Calculated properties

When oxygen vacancy in amorphous Ga–Zn–O (Ga:Zn = 2:1) (average of all samples) is calculated with r2SCAN + transition-state theory (remark: a learned potential made the glass; not checked against measurements), the base-10 logarithm of the defect diffusivity in cm²/s at 100 °C in the +2 charge state is -21.8, the base-10 logarithm of the defect diffusivity in cm²/s at 200 °C in the +2 charge state is -17.5, the base-10 logarithm of the defect diffusivity in cm²/s at 300 °C in the +2 charge state is -14.7 and the base-10 logarithm of the defect diffusivity in cm²/s at 400 °C in the +2 charge state is -12.8.
When O-vacancy defect in a-In-Ga-Zn-O of metal composition In:Ga:Zn = 1:3:2 (atomic) (realization no. 2 of the 168-atom cell) is calculated with r2SCAN + transition-state theory (remark: a learned potential made the glass; not checked against measurements), the base-10 logarithm of the defect diffusivity in cm²/s at 100 °C in the +2 charge state is -25.9, the base-10 logarithm of the defect diffusivity in cm²/s at 200 °C in the +2 charge state is -20.7, the base-10 logarithm of the defect diffusivity in cm²/s at 300 °C in the +2 charge state is -17.2 and the base-10 logarithm of the defect diffusivity in cm²/s at 400 °C in the +2 charge state is -14.8.
We ran HSE06 (relaxed in HSE06) + transition-state theory with r2SCAN prefactors on H_i in a-In-Ga-Zn-O (In:Ga:Zn = 3:1:2) (realization no. 1 of the 168-atom cell) (remark: a learned potential made the glass; the activation energy is too high, to judge by measurements) and found that its base-10 logarithm of the defect diffusivity in cm²/s at 100 °C in the +1 charge state is -15.0, its base-10 logarithm of the defect diffusivity in cm²/s at 200 °C in the +1 charge state is -12.3, its base-10 logarithm of the defect diffusivity in cm²/s at 300 °C in the +1 charge state is -10.6 and its base-10 logarithm of the defect diffusivity in cm²/s at 400 °C in the +1 charge state is -9.4.
We ran HISS + transition-state theory with r2SCAN prefactors on H interstitial in amorphous In-Zn-O (In:Zn = 1:2) (average of all samples) (remark: a learned potential made the glass; the activation energy is too high, to judge by measurements) and found that its base-10 logarithm of the defect diffusivity in cm²/s at 100 °C in the +1 charge state is -18.7, its base-10 logarithm of the defect diffusivity in cm²/s at 200 °C in the +1 charge state is -14.9, its base-10 logarithm of the defect diffusivity in cm²/s at 300 °C in the +1 charge state is -12.5 and its base-10 logarithm of the defect diffusivity in cm²/s at 400 °C in the +1 charge state is -10.7.
When H interstitial in amorphous In-Ga-O (In:Ga = 3:1) (realization no. 7 of the 180-atom cell) is calculated with DD-PBE0 + transition-state theory with r2SCAN prefactors (remark: a learned potential made the glass; the activation energy is too high, to judge by measurements), the base-10 logarithm of the defect diffusivity in cm²/s at 100 °C in the +1 charge state is -17.1, the base-10 logarithm of the defect diffusivity in cm²/s at 200 °C in the +1 charge state is -13.7, the base-10 logarithm of the defect diffusivity in cm²/s at 300 °C in the +1 charge state is -11.5 and the base-10 logarithm of the defect diffusivity in cm²/s at 400 °C in the +1 charge state is -9.9.
We ran HSE06 (relaxed in HSE06) + transition-state theory with r2SCAN prefactors on V_O defect in amorphous InGaZnO$_{4}$ generated with a cooling rate of 270 K/ps (realization no. 3 of the 168-atom cell) (remark: a learned potential made the glass; not checked against measurements; corrected for the glass's own relaxation) and found that its log10 of the defect diffusion coefficient in cm²/s at 100 °C, with the Fermi level at the CBM and trapping at charge 0 is -23.2, its log10 of the defect diffusion coefficient in cm²/s at 200 °C, with the Fermi level at the CBM and trapping at charge 0 is -18.3, its log10 of the defect diffusion coefficient in cm²/s at 300 °C, with the Fermi level at the CBM and trapping at charge 0 is -15.2 and its log10 of the defect diffusion coefficient in cm²/s at 400 °C, with the Fermi level at the CBM and trapping at charge 0 is -13.0.
We ran HSE06 + transition-state theory with r2SCAN prefactors on H interstitial in amorphous In-Zn-O (In:Zn = 5:1) (average of all samples) (remark: a learned potential made the glass; the activation energy is too high, to judge by measurements) and found that its log10 of the defect diffusion coefficient in cm²/s at 100 °C, with the Fermi level at the CBM and trapping at charge -1 is -17.3, its log10 of the defect diffusion coefficient in cm²/s at 200 °C, with the Fermi level at the CBM and trapping at charge -1 is -14.0, its log10 of the defect diffusion coefficient in cm²/s at 300 °C, with the Fermi level at the CBM and trapping at charge -1 is -11.8 and its log10 of the defect diffusion coefficient in cm²/s at 400 °C, with the Fermi level at the CBM and trapping at charge -1 is -10.3.
We ran HISS + transition-state theory with r2SCAN prefactors on oxygen vacancy in amorphous Ga–Zn–O (Ga:Zn = 5:1) (realization no. 4 of the 174-atom cell) (remark: a learned potential made the glass; not checked against measurements) and found that its log10 of the defect diffusion coefficient in cm²/s at 100 °C, with the Fermi level at the CBM and trapping at charge 0 is -48.1, its log10 of the defect diffusion coefficient in cm²/s at 200 °C, with the Fermi level at the CBM and trapping at charge 0 is -37.9, its log10 of the defect diffusion coefficient in cm²/s at 300 °C, with the Fermi level at the CBM and trapping at charge 0 is -31.2 and its log10 of the defect diffusion coefficient in cm²/s at 400 °C, with the Fermi level at the CBM and trapping at charge 0 is -26.6.